DFT results

- bare Ru(0001) surface, tris(acetylacetonato)ruthenium adsorbed on a full inhibitor layer of acetic acid (bound by AcOH → C2H3O2* + ½ H2; 7.6 per nm²), less one molecule per cell,, supercell area of 1.57 nm²: transition-state theory on r²SCAN+rVV10 (remark: not checked against measurements; with estimated vibrations) Arrhenius E_des for intact molecular desorption at 250 °C 1.01 eV, log10 A (s⁻¹), molecular desorption, 250 °C 19.6, log10(k_des/s⁻¹) for molecular desorption at 150 °C 7.5, log10(k_des/s⁻¹) for molecular desorption at 250 °C 9.9, log10(k_des/s⁻¹) for molecular desorption at 350 °C 11.4
- bare WC(0001), W termination, Mo(CO)6 adsorbed, supercell area of 0.88 nm²: transition-state theory on r²SCAN+rVV10 (remark: not checked against measurements) Arrhenius E_des for intact molecular desorption at 250 °C 5.20 eV, log10 A (s⁻¹), molecular desorption, 250 °C 21.0, log10(k_des/s⁻¹) for molecular desorption at 150 °C -40.9, log10(k_des/s⁻¹) for molecular desorption at 250 °C -29.0, log10(k_des/s⁻¹) for molecular desorption at 350 °C -21.0, log10(k_des/s⁻¹) for molecular desorption at 450 °C -15.3
- amorphous TiO2 with an OH density of 4.1 nm⁻² and an adsorbed O-Ru(dmpd)* left by O-H* + Ru(dmpd)2 with loss of Hdmpd, H2 adsorbed, supercell area of 1.46 nm²: transition-state theory on optB88-vdW//r²SCAN+rVV10 (remark: not checked against measurements; one patch of a glass that a learned potential made; the precursor's own reaction is doubtful) Arrhenius E_des for intact molecular desorption at 250 °C 0.27 eV, log10(k_des/s⁻¹) for molecular desorption at 150 °C 12.1, log10(k_des/s⁻¹) for molecular desorption at 250 °C 12.7, log10(k_des/s⁻¹) for molecular desorption at 350 °C 13.1
- bare W(110) surface, HfCl4 adsorbed on a full inhibitor layer of (tert-butyl)(dimethylamino)dimethylsilane (bound by SiMe2(tBu)(NMe2) → SiC8H20N* + ½ H2; 2.0 per nm²), supercell area of 1.48 nm²: transition-state theory on r²SCAN+rVV10 (remark: not checked against measurements; it binds more strongly between the inhibitors; rates may be too high at low temperature; with estimated vibrations) Arrhenius E_des for intact molecular desorption at 250 °C 0.37 eV, log10 A (s⁻¹), molecular desorption, 250 °C 16.5, log10(k_des/s⁻¹) for molecular desorption at 150 °C 12.1, log10(k_des/s⁻¹) for molecular desorption at 250 °C 12.9
- bare TiN(100), dimethylbis(methylcyclopentadienyl)hafnium adsorbed, 1.78 nm² cell: transition-state theory on r²SCAN+rVV10 (remark: not checked against measurements) Arrhenius E_des for intact molecular desorption at 250 °C 1.13 eV, log10 A (s⁻¹), molecular desorption, 250 °C 18.1, log10(k_des/s⁻¹) for molecular desorption at 150 °C 4.7, log10(k_des/s⁻¹) for molecular desorption at 250 °C 7.2, log10(k_des/s⁻¹) for molecular desorption at 350 °C 9.0, log10(k_des/s⁻¹) for molecular desorption at 450 °C 10.2
- bare Mo(110), AlCl3 adsorbed, 1.12 nm² cell: transition-state theory on optB88-vdW//r²SCAN+rVV10 (remark: not checked against measurements) Arrhenius E_des for intact molecular desorption at 250 °C 2.52 eV, log10(k_des/s⁻¹) for molecular desorption at 150 °C -13.8, log10(k_des/s⁻¹) for molecular desorption at 250 °C -8.0, log10(k_des/s⁻¹) for molecular desorption at 350 °C -4.1, log10(k_des/s⁻¹) for molecular desorption at 450 °C -1.3
- hydroxylated (0001) face of hexagonal La2O3 at an areal OH density of 10.0 nm⁻², tetrakis(dimethylamido)hafnium adsorbed on a full inhibitor layer of aniline (bound by aniline + OH* → C6H6N* + H2O; 3.3 per nm²), supercell area of 1.20 nm²: transition-state theory on r²SCAN+rVV10 (remark: not checked against measurements; the slab has a lower form; the surface has many forms, and lower ones may exist; with estimated vibrations) Arrhenius E_des for intact molecular desorption at 250 °C 0.67 eV, log10 A (s⁻¹), molecular desorption, 250 °C 19.1, log10(k_des/s⁻¹) for molecular desorption at 150 °C 11.1, log10(k_des/s⁻¹) for molecular desorption at 250 °C 12.6
- distorted bare cubic TaN(100) surface, trichloro(cyclopentadienyl)hafnium adsorbed, supercell area of 1.54 nm²: transition-state theory on r²SCAN+rVV10 (remark: not checked against measurements; a structure isn't fully relaxed; its electronic state is in doubt; the ideal slab's distortion is peculiar to this cell) Arrhenius E_des for intact molecular desorption at 250 °C 3.57 eV, log10 A (s⁻¹), molecular desorption, 250 °C 19.4, log10(k_des/s⁻¹) for molecular desorption at 150 °C -23.1, log10(k_des/s⁻¹) for molecular desorption at 250 °C -15.0, log10(k_des/s⁻¹) for molecular desorption at 350 °C -9.5, log10(k_des/s⁻¹) for molecular desorption at 450 °C -5.5
- β-Si3N4(0001) with 6.0 OH and 6.0 NH per nm², carrying the product of O-H* + RuCp2 → O-Ru(C5H5)* + CpH, H2 adsorbed, supercell area of 1.50 nm²: transition-state theory on optB88-vdW//r²SCAN+rVV10 (remark: not checked against measurements; the slab has a lower form) Arrhenius E_des for intact molecular desorption at 250 °C 0.35 eV, log10(k_des/s⁻¹) for molecular desorption at 150 °C 11.1, log10(k_des/s⁻¹) for molecular desorption at 250 °C 11.9, log10(k_des/s⁻¹) for molecular desorption at 350 °C 12.4, log10(k_des/s⁻¹) for molecular desorption at 450 °C 12.8
- amorphous HfO2 surface with an OH density of 6.7 nm⁻², (cyclopentadienyl)trimethoxohafnium adsorbed on a full inhibitor layer of (dimethylamino)trimethylsilane (bound by SiMe3(NMe2) + H* → SiC3H9* + C2H7N; 2.5 per nm²), less one molecule per cell,, supercell area of 1.19 nm²: transition-state theory on r²SCAN+rVV10 (remark: not checked against measurements; one patch of a glass that a learned potential made; with estimated vibrations) Arrhenius E_des for intact molecular desorption at 250 °C 1.58 eV, log10 A (s⁻¹), molecular desorption, 250 °C 23.2, log10(k_des/s⁻¹) for molecular desorption at 150 °C 4.4, log10(k_des/s⁻¹) for molecular desorption at 250 °C 8.0, log10(k_des/s⁻¹) for molecular desorption at 350 °C 10.5
- amorphous SiO2 surface with an OH density of 4.1 nm⁻², dicarbonyl(cyclopentadienyl)(ethyl)ruthenium adsorbed on a full inhibitor layer of acetic acid (bound by AcOH + OH* → C2H3O2* + H2O; 3.4 per nm²), less one molecule per cell,, supercell area of 1.45 nm²: transition-state theory on optB88-vdW//r²SCAN+rVV10 (remark: not checked against measurements; one patch of a glass that a learned potential made; the slab has a lower form; with estimated vibrations) Arrhenius E_des for intact molecular desorption at 250 °C 0.80 eV, log10(k_des/s⁻¹) for molecular desorption at 150 °C 8.4, log10(k_des/s⁻¹) for molecular desorption at 250 °C 10.2, log10(k_des/s⁻¹) for molecular desorption at 350 °C 11.5
- bare Cu(111), dicarbonyl(cyclopentadienyl)cobalt adsorbed, 0.88 nm² cell: transition-state theory on r²SCAN+rVV10 (remark: a structure isn't fully relaxed) Arrhenius E_des for intact molecular desorption at 250 °C 1.28 eV, log10 A (s⁻¹), molecular desorption, 250 °C 17.7, log10(k_des/s⁻¹) for molecular desorption at 150 °C 2.4, log10(k_des/s⁻¹) for molecular desorption at 250 °C 5.4, log10(k_des/s⁻¹) for molecular desorption at 350 °C 7.3, log10(k_des/s⁻¹) for molecular desorption at 450 °C 8.7